BaSnO2 (Pmmn) was studied in sX-LDA, where its onset of strong absorption (10 per μm) equals 1.816 eV, its reflectance at 589 nm equals 16.00 %, its refractive index at 589 nm equals 1.811, its extinction coefficient at 589 nm equals 0.850, its refractive index at 193 nm equals 1.982 and its extinction coefficient at 193 nm equals 1.035.

rhombohedral FeCuAs₂O₆ (#146) was studied in GGA-PBEsol, where its onset of strong absorption (10 per μm) equals 0.414 eV, its reflectance at 589 nm equals 31.03 %, its refractive index at 589 nm equals 1.877, its extinction coefficient at 589 nm equals 1.615, its refractive index at 193 nm equals 1.845 and its extinction coefficient at 193 nm equals 1.300.

CdMg3O4 (Pmm2) was studied in mBJ, where its onset of strong absorption (10 per μm) equals 4.636 eV, its reflectance at 589 nm equals 5.856 %, its refractive index at 589 nm equals 1.639, its extinction coefficient at 589 nm equals 0.000, its refractive index at 193 nm equals 1.639 and its extinction coefficient at 193 nm equals 0.255.

trigonal H₂Ca₂O₃ (#164) (-1.6% [112̄0] uniaxial strain) was studied in HSE06 hybrid DFT, where its onset of strong absorption (10 per μm) equals 6.698 eV, its reflectance at 589 nm equals 6.294 %, its refractive index at 589 nm equals 1.670, its extinction coefficient at 589 nm equals 0.000, its refractive index at 193 nm equals 2.025 and its extinction coefficient at 193 nm equals 0.077.